Simulation summary

[r2SCAN] Sc2TiZnN in P4/mmm: density of states within about 0.4 eV of the Fermi level = 0.501 states/eV per atom
[AM05] Ba₂LuFeO₆ in Fm-3m (remark: not the ground state; doubtful: the gap is so narrow that the bands may be inverted): hole mass (harmonic mean over directions) = 1.940 m_e
[rSCAN] CaCu₅ in F-43m, on the lattice of LaCu5: density of states within about 0.2 eV of the Fermi level = 0.462 states/eV per atom
[HSE06+D3(BJ)] CuSnS₃ in R-3, -1.5% uniaxial strain along [0001]: calculated band gap = 0.00 eV
[LDA] CrAlSe₃ in Cmc2₁: mean electron effective mass = 0.71 electron masses
[MACE-MPA-0 (machine-learned potential)] TaVGe in P4/nmm (remark: doubtful: the cell is unstable against strain in DFT): elastic constant C44 = 76.82 GPa, Poisson's ratio (Hill average) = 0.323
[PBEsol] CrB-type yttrium monosilicide, -0.8% uniaxial strain along [100]: volume = 21.0 Å³ per atom
[PBEsol] CsRb2I3 in P-3m1: static dielectric constant = 5.4
[r2SCAN] TiCo₃B in Pm-3m: formation energy = -0.19 eV per atom
[HSE06] SnGeSi in C2/m: calculated band gap = 0.50 eV
[MACE-MPA-0 (machine-learned potential)] ordered Ge₀.₇Si₀.₃ in R3m, +2.4% biaxial strain in the (11-20) plane: lowest optical phonon at the zone centre (negative if imaginary) = 50.62 cm⁻¹
[Stillinger-Weber (force field)] wurtzite cadmium telluride in P6₃mc, +1% biaxial strain in the (11-20) plane: energy relative to the unstrained cell = 1.161 meV/atom, mean in-plane stress, positive in tension = 0.537 GPa